At the r²SCAN+rVV10 level, the (100) surface of Y4SnTe3 in I4/mmm (ending in Y4SnTe3 over Y4SnTe3) shows a half the trace of the surface stress tensor (tensile positive) of 1.3 N/m. At the r2SCAN level, the (111) face of D03 LaMg<sub>3</sub> (top layer a half-occupied layer of Mg, then Mg and La) shows a half the trace of the surface stress tensor (tensile positive) of 0.2 N/m. According to r²SCAN+rVV10, the (110) face of In<sub>2</sub>SnSe in No. 122 (top layer In<sub>2</sub>SnSe, then In<sub>2</sub>SnSe) has a half the trace of the surface stress tensor (tensile positive) of 0.6 N/m. At the r2SCAN level, the (11-20) face of Sc<sub>4</sub>Pt<sub>3</sub>Zn in No. 166 (top layer Sc<sub>4</sub>Pt<sub>3</sub>Zn, then Sc<sub>4</sub>Pt<sub>3</sub>Zn) shows a half the trace of the surface stress tensor (tensile positive) of 2.0 N/m.